| Formula | Space group | Functional | Surface formation energy [J/m2] |
|---|---|---|---|
| (2 1 0)-oriented C3Y3Zn surface | No. 51 | r2SCAN+D4 | 1.14 |